First-principles data

SnGe2Se2Te in Cmc21, No. 36 / SCAN / electron effective mass 0.22 electron masses
K2MnHgCl6 in P-1 / DFT (PBEsol) (remark: not the ground state; doubtful: the gap is so narrow that the bands may be inverted) / electron effective mass 0.47 electron masses
GaSeF in Pnnm, No. 58 / OFR2 / electron effective mass 0.28 electron masses
K2MgZrSe4 in P2/m, No. 10 / DFT (PBEsol) (remark: doubtful) / electron effective mass 0.46 electron masses
GaSi2GeC3N in Pm, No. 6 / DFT (LDA) / electron effective mass 0.46 electron masses
Ba2Sr2SeTe3 in Cmmm, No. 65 / HSEsol (remark: doubtful) / electron effective mass 0.36 electron masses
Sc2In3GaN6 in C2/m, No. 12 / DFT (r2SCAN) / electron effective mass 0.12 electron masses
ZnAl2O4 in Cmcm, No. 63 / DFT (PBEsol) / electron effective mass 0.33 electron masses
RbAgI2 in I-4m2, No. 119 / DFT (LDA) / electron effective mass 0.23 electron masses
Hf4TiSSe9 in Cm, No. 8 / r²SCAN+rVV10 (remark: doubtful) / electron effective mass 0.62 electron masses
Al3As2Sb in Pmn21, No. 31 / DFT (LDA) / electron effective mass 0.35 electron masses
Cs2KAu3C6 in C2/m / WC / electron effective mass 0.44 electron masses